First-principles data

Compound & Space group & System & Theory & Result \\
\hline
InGaO$_3$ & P6$_3$/mmc & temperature: 300 & Boltzmann equation in PET-MAD, on a structure that the potential relaxed and DFT didn't & mean lattice thermal conductivity at 300 K by the Boltzmann equation in a learned potential 22.39 W/(m K); lattice thermal conductivity in its best direction at 300 K by the Boltzmann equation in a learned potential 24.41 W/(m K); lattice thermal conductivity in its worst direction at 300 K by the Boltzmann equation in a learned potential 18.34 W/(m K); ratio of the best direction's lattice thermal conductivity to the worst's at 300 K by the Boltzmann equation in a learned potential 1.33; mean lattice thermal conductivity with one isotope of each element at 300 K by the Boltzmann equation in a learned potential 22.52 W/(m K); mean width of the phonons, as a share of their frequency, at 300 K by the Boltzmann equation in a learned potential 1.5 % \\
CaHgSn$_2$O$_6$ & Pmn2$_1$ & temperature: 300 & Boltzmann equation in PET-MAD, on a structure that the potential relaxed and DFT didn't & share of the lattice thermal conductivity that is tunnelling between modes at 300 K by the Boltzmann equation in a learned potential 20 %; share of the heat-carrying phonons' scattering that is by four-phonon collisions at 300 K by the Boltzmann equation in a learned potential 10 %; free path beyond which half of the heat is carried at 300 K by the Boltzmann equation in a learned potential 15.8 nm \\
Ti3Ru4Sb & Im-3m & - & r2SCAN & formation energy -0.6 eV/atom \\
H$_3$BO$_3$ & R-3 & - & r²SCAN+rVV10 & magnetic moment 0.0 μB/atom \\
WAs$_2$ & C2/m & - & r2SCAN & formation energy -0.1 eV/atom \\
Ti2GaN & P63/mmc & - & r2SCAN & volume 13 Å³/atom \\
Na2MgF4 & Pbam & - & r²SCAN, of the electrons alone, at long wavelengths & birefringence 0.009; refractive index 1.362 \\
MgTiO(PO4)F & Pna21 & no spin & r2SCAN & computed band gap 3.9 eV \\